## Sc5Re2C7 (Cmmm), axes c < a < b
r2SCAN meta-GGA results
cell parameter a: 7.771 Å
length of lattice vector b: 13.662 Å
c: 3.213 Å

## diamond cubic Si (Fd-3m), La migration by the interstitial mechanism, path: the lowest for long-range travel, charge +3
DFT (PBEsol) results
remark: a change of spin could lower the barrier; the same calculation in r2SCAN missed its lab check
lowest principal value of the elastic dipole difference, saddle point minus orientation-averaged ground state (positive = expansive): -5.1 eV
intermediate principal value of the saddle-point elastic dipole tensor relative to the orientation-averaged ground state (positive = expansive): -4.7 eV
largest principal value of the saddle-point elastic dipole tensor relative to the orientationally averaged ground-state dipole tensor (positive for lattice expansion): 8.5 eV

## 4H-SiC (P6₃mc, hexagonal), Re on the C site, Wyckoff 2a site with 4 Si neighbours, mean distance 1.89 Å, under the most favourable growth conditions, Δμ_Re = -0.12 eV and Δμ_C = 0 eV relative to the elemental phases
r2SCAN with HSE06 band edges results
remark: not converged with the cell's size; an unsure finite-size correction; not checked against measurements
E_form at the VBM (q = +3): 4.93 eV

## Sc-doped m-HfO₂ (P21/c), 18.8 cat% Sc, with 4.69% compensating O vacancies, fully relaxed Hf₂₆Sc₆O₆₁ supercell, one special quasi-random structure
r2SCAN+rVV10 results
mean q_B(Sc): 2.11 e
mean q_B(Hf): 2.71 e
mean q_B(O): -1.36 e

## the aqueous cleavage of the Sn-O bond of Sn(OH)3-OIn(OH)2(H2O) (a cluster model of an oxide of In, Ga, Zn or Sn, such as IGZO or ITO) by oxalic acid, 3 further explicit waters, etchant at 1 mol/L, a path on which the metal first binds the new group
ωB97M-V/SMD//B3LYP-D4 results
remark: this method missed its lab check; the vibrations don't confirm a saddle; includes the metal's uptake of water; the metal may hold too few waters; forms with a further bridge, which can be much lower, were left out
ΔG‡(TS1) vs. separated reactants (Sn–O formation, 25 °C): -13.1 kJ/mol

## O vacancy near the interface of SiO₂ on the ±c polar faces of 4H-SiC, 5.3 Å from the C-face 4H-SiC (000-1) interface (interface 2) into the amorphous SiO₂, bonded to 2 Si
r2SCAN meta-GGA results
remark: one site in one model; the same calculation in HSE06 missed its lab check
position of the +2/0 charge transition level relative to the valence-band maximum of 4H-SiC: 0.01 eV

## bare HfO₂(-111) slab of the monoclinic polymorph, reaction Hf(NEtMe)4 → Hf(NEtMe)3* + NEtMe* (dissociative adsorption), 1.31 nm² supercell
RPBE//r2SCAN+rVV10 results
remark: not checked against measurements
reaction energy from separated reactants to product: 1.03 eV
reaction energy ΔE, separated reactants → product, at the most favorable site found: 0.00 eV

## reaction 1/2 [CoCl2]2(g) + 3 SiH3CH3(g) → CoSi2(s) + SiCl2(g) + 3 H2(g) + 3 CH4(g)
optB88-vdW//rev-vdW-DF2 results
remark: this method missed its lab check, putting depositions too far uphill
electronic energy change of the reaction, ΔE: -2.98 eV
reaction Gibbs energy at 200 °C with all gaseous species at partial pressures of 1 bar: -4.57 eV
reaction Gibbs energy at 300 °C with all gaseous species at partial pressures of 1 bar: -4.90 eV
reaction Gibbs energy at 400 °C with all gaseous species at partial pressures of 1 bar: -5.23 eV

## RP-structured Ba₃Ti₂O₇, unstressed
DFT-LDA results
remark: not checked against measurements
energy relative to 2 perovskite BaTiO3 + 1 rock-salt BaO: -409.4 meV per formula unit

## Ca-substituted wurtzite ZnS (16.7% cation-site substitution), fully relaxed Zn₄₀Ca₈S₄₈ supercell, one special quasi-random structure
r2SCAN meta-GGA results
remark: not checked against measurements
a-axis lattice constant: 3.933 Å
lattice parameter c: 6.304 Å

## splitting of the silicon–nitrogen bond of Si(NH₂)₂-NH in the Si(NH₂)₂NH(SiH₂NH) ring, a molecular model of silicon nitride, on reaction with HF₂⁻ in water, explicit solvation by 3 further H2O, 1 mol dm⁻³ etchant, by an associative mechanism
ωB97M-V/SMD//B3LYP-D4 results
remark: this method missed its lab check
ΔG of the reactant complex vs. separated reactants (25 °C): 31.6 kJ/mol
ΔG‡(TS1) vs. separated reactants (Si–F formation, 25 °C): 38.2 kJ/mol
relative free energy ΔG of the adduct IM1 at 25 °C (separated reactants taken as zero): -29.1 kJ/mol
Gibbs free energy of the second intermediate (adduct) relative to the separated reactants at 25 °C: -46.6 kJ/mol
free energy of the product complex with respect to the isolated reactants at 25 °C: -116.1 kJ/mol

## fourth transition state in the aqueous cleavage of the Ge-N bond of Ge(OH)3-NHGe(OH)3 (a cluster model of the oxidised surface of a nitride of Ge) by OH⁻, 3 further explicit waters, etchant at 1 mol/L, associative path; at this point: Ge-N breaks
ωB97M-V/SMD//B3LYP-D4 results
Ge-N Wiberg bond order (bond to the leaving group): 0.18
IAO charge on the central Ge atom: 1.68 e
IAO partial charge of the leaving nitrogen atom: -0.94 e